According to PET-OMat-S+D3(BJ) (machine-learned potential), C$_2$H$_{12}$Ga$_2$N$_2$ (P2$_1$/c, monoclinic) has a mean atomic volume of 9.6 Å^3/atom. At the r2SCAN level, Fe$_3$CoPdMn (P3m1, trigonal) (at 5 GPa) shows a mean atomic volume of 12.4 Å^3/atom. At the PBEsol level, Sc$_5$BiSiSe$_3$S$_2$ (Cm, monoclinic) shows a mean atomic volume of 20.7 Å^3/atom. According to PBEsol, CuAuInAlTe$_4$ (I$\bar{4}$, tetragonal) (+1.6% biaxial strain in the (110) plane) has a calculated E$_g$ of 0.00 eV. According to HISS, LaCe$_2$Sn$_3$Bi$_6$ (C2/m, monoclinic) (+2% uniaxial strain along [010]) has a calculated E$_g$ of 0.00 eV. According to PBEsol, ZnCd$_4$S$_3$Se$_2$ (R3m, rhombohedral) has an E$_f$ of -0.61 eV/atom. According to HSE06, TiNiAl$_6$ (C2, monoclinic) has a calculated E$_g$ of 0.00 eV. At the PBEsol level, Mg$_4$Bi$_2$N (I4/mmm, tetragonal) shows a lowest zone-center optical phonon frequency (negative if imaginary) of 54.37 cm-1. At the r2SCAN level, alpha-TeVO$_4$ (P2$_1$/c, monoclinic) (+1% biaxial strain in the (100) plane) shows a largest atomic spin magnetic moment of 1.039 μ_B, a strain energy per atom of 1.283 meV atom⁻¹ and a ⟨σ$_∥$⟩ (tension positive) of 1.919 GPa. At the LDA+U level, FeBi$_2$O$_6$ (Pnnm, orthorhombic) (at 20 GPa) shows a net magnetization of 0.42 μB per atom. At the v2-sregTM level, InAl$_3$PSb$_3$ (R3m, rhombohedral) shows a calculated E$_g$ of 0.56 eV. According to PBEsol, Fe$_2$PdAl$_2$B$_2$ (Cmmm, orthorhombic) (-2.4% biaxial strain in the (001) plane, other dimensions held) has an average distance from each atom to its closest neighbor of 2.092 Å, a minimum distance from Pd to its nearest neighbors of 2.578 Å and a distance from palladium to the furthest atom in its first coordination sphere of 2.815 Å.